DFT results

| compound | symmetry | theory | volume-specific absorption cross-section σ_abs/V of a small sphere in H₂O (400–700 nm) [μm²/μm³] | volume-specific absorption cross-section σ_abs/V of a small sphere in H₂O (700–1350 nm) [μm²/μm³] |
|---|---|---|---|---|
| TaPd6Cu5 | Cmmm | r²SCAN | 12 | 3.5 |
| monoclinic Hf₄InN | P2/m | r²SCAN | 15 | 5.1 |
| orthorhombic Mg₃ZrAu₂ | Pmc2₁ | r²SCAN | 17 | 4.2 |
| monoclinic Ag₂Au₂Zn₅ | C2/m | r²SCAN | 13 | 2.3 |
| tetragonal HfNiIr₂ | P4/mmm | r²SCAN | 9.2 | 4.4 |
| Y5Pd4Ga | P4/mmm | r²SCAN | 27 | 7.2 |
| Pt3AlO8 | R-3m | r2SCAN+rVV10 | 2.4 | 3.8 |
| NbGaAl | Cmcm | r²SCAN | 12 | 5.9 |
| CaInGa | C2/m | r²SCAN | 11 | 4.5 |
| cubic Fe₁₃Si₃ | Pm3̄m | r²SCAN | 15 | 5.7 |
| 1T-Ta₂CS₂ | - | r2SCAN+rVV10 | 13 | 12 |
| cubic Laves phase YbCo₂ | - | r²SCAN | 17 | 3.6 |